Q: What does DFT-r2SCAN give for Y2O2(CO3) (space group No. 63)?
A: The rms displacement at 298 K (Y, a) is 0.067 Å, the rms displacement at 298 K (Y, b) is 0.073 Å, the rms displacement at 298 K (Y, c) is 0.064 Å, the rms displacement at 298 K (C, a) is 0.078 Å, the rms displacement at 298 K (C, b) is 0.088 Å and the rms displacement at 298 K (C, c) is 0.064 Å.

Q: What does DFT-r2SCAN give for BaNp(PO4)2 (space group No. 15)?
A: The rms displacement at 298 K (P, a) is 0.077 Å, the rms displacement at 298 K (P, b) is 0.072 Å, the rms displacement at 298 K (P, c) is 0.075 Å, the rms displacement at 298 K (O, a) is 0.095 Å, the rms displacement at 298 K (O, b) is 0.094 Å and the rms displacement at 298 K (O, c) is 0.100 Å.

Task: estimate the r2SCAN+rVV10 result for LiClO4·3H2O (space group No. 186).
Answer: rms displacement at 298 K (Li, c) 0.134 Å, rms displacement at 298 K (Li, perpendicular to c) 0.143 Å, rms displacement at 298 K (H, c) 0.235 Å, rms displacement at 298 K (H, perpendicular to c) 0.199 Å, rms displacement at 298 K (Cl, c) 0.150 Å and rms displacement at 298 K (Cl, perpendicular to c) 0.107 Å

Q: What does DFT-r2SCAN give for Rb2MoO3(SeO3) (space group No. 62)?
A: The rms displacement at 298 K (Rb, a) is 0.134 Å, the rms displacement at 298 K (Rb, b) is 0.138 Å, the rms displacement at 298 K (Rb, c) is 0.150 Å, the rms displacement at 298 K (Mo, a) is 0.087 Å, the rms displacement at 298 K (Mo, b) is 0.099 Å and the rms displacement at 298 K (Mo, c) is 0.103 Å.

Task: estimate the r2SCAN+rVV10 result for RbNa(NH2)2 (space group Pnma).
Answer: rms displacement at 298 K (N, a) 0.153 Å, rms displacement at 298 K (N, b) 0.174 Å, rms displacement at 298 K (N, c) 0.149 Å, rms displacement at 298 K (H, a) 0.225 Å, rms displacement at 298 K (H, b) 0.236 Å and rms displacement at 298 K (H, c) 0.226 Å

Q: What does DFT-r2SCAN give for olivine-type Mg2SnS4?
A: The rms displacement at 298 K (Mg, a) is 0.113 Å, the rms displacement at 298 K (Mg, b) is 0.114 Å, the rms displacement at 298 K (Mg, c) is 0.107 Å, the rms displacement at 298 K (Sn, a) is 0.099 Å, the rms displacement at 298 K (Sn, b) is 0.099 Å and the rms displacement at 298 K (Sn, c) is 0.079 Å.

Task: estimate the DFT-r2SCAN result for Ag3Mn3TiS8 (space group R-3m).
Answer: rms displacement at 298 K (S, c) 0.130 Å and rms displacement at 298 K (S, perpendicular to c) 0.116 Å

Task: estimate the DFT-r2SCAN result for Mg3HgO4 (space group No. 31).
Answer: rms displacement at 298 K (Mg, a) 0.082 Å, rms displacement at 298 K (Mg, b) 0.082 Å, rms displacement at 298 K (Mg, c) 0.087 Å, rms displacement at 298 K (Hg, a) 0.105 Å, rms displacement at 298 K (Hg, b) 0.107 Å and rms displacement at 298 K (Hg, c) 0.103 Å

Task: estimate the r2SCAN+U result for Mn2(PO4)Cl (space group Pna21).
Answer: rms displacement at 298 K (Mn, a) 0.095 Å, rms displacement at 298 K (Mn, b) 0.101 Å, rms displacement at 298 K (Mn, c) 0.101 Å, rms displacement at 298 K (P, a) 0.084 Å, rms displacement at 298 K (P, b) 0.084 Å and rms displacement at 298 K (P, c) 0.075 Å

Q: What does DFT-r2SCAN give for SrCaSn2O6 (space group No. 31)?
A: The rms displacement at 298 K (Sn, a) is 0.053 Å, the rms displacement at 298 K (Sn, b) is 0.053 Å, the rms displacement at 298 K (Sn, c) is 0.054 Å, the rms displacement at 298 K (O, a) is 0.085 Å, the rms displacement at 298 K (O, b) is 0.084 Å and the rms displacement at 298 K (O, c) is 0.082 Å.

Q: What does r2SCAN+U give for BiMg2MnO6 (space group No. 146)?
A: The rms displacement at 298 K (Bi, c) is 0.066 Å, the rms displacement at 298 K (Bi, perpendicular to c) is 0.062 Å, the rms displacement at 298 K (Mg, c) is 0.075 Å, the rms displacement at 298 K (Mg, perpendicular to c) is 0.070 Å, the rms displacement at 298 K (Mn, c) is 0.057 Å and the rms displacement at 298 K (Mn, perpendicular to c) is 0.054 Å.

Task: estimate the DFT-r2SCAN result for BaPt(BO3)2 (space group R-3).
Answer: rms displacement at 298 K (Ba, c) 0.079 Å, rms displacement at 298 K (Ba, perpendicular to c) 0.094 Å, rms displacement at 298 K (Pt, c) 0.072 Å, rms displacement at 298 K (Pt, perpendicular to c) 0.053 Å, rms displacement at 298 K (B, c) 0.084 Å and rms displacement at 298 K (B, perpendicular to c) 0.070 Å

Task: estimate the DFT-r2SCAN result for AlH3 (space group Pnnm).
Answer: rms displacement at 298 K (Al, a) 0.090 Å, rms displacement at 298 K (Al, b) 0.096 Å, rms displacement at 298 K (Al, c) 0.088 Å, rms displacement at 298 K (H, a) 0.164 Å, rms displacement at 298 K (H, b) 0.173 Å and rms displacement at 298 K (H, c) 0.168 Å

Task: estimate the DFT-r2SCAN result for AgMgIrF6 (space group No. 163).
Answer: rms displacement at 298 K (Ag, c) 0.107 Å, rms displacement at 298 K (Ag, perpendicular to c) 0.130 Å, rms displacement at 298 K (Mg, c) 0.137 Å, rms displacement at 298 K (Mg, perpendicular to c) 0.101 Å, rms displacement at 298 K (Ir, c) 0.115 Å and rms displacement at 298 K (Ir, perpendicular to c) 0.092 Å

Task: estimate the DFT-r2SCAN result for LiPr2OsO6 (space group P21/c).
Answer: rms displacement at 298 K (Os, a) 0.060 Å, rms displacement at 298 K (Os, b) 0.062 Å, rms displacement at 298 K (Os, c) 0.059 Å, rms displacement at 298 K (O, a) 0.084 Å, rms displacement at 298 K (O, b) 0.085 Å and rms displacement at 298 K (O, c) 0.082 Å

Task: estimate the DFT-r2SCAN result for Li2EuGeS4 (space group No. 121).
Answer: rms displacement at 298 K (S, c) 0.109 Å and rms displacement at 298 K (S, perpendicular to c) 0.098 Å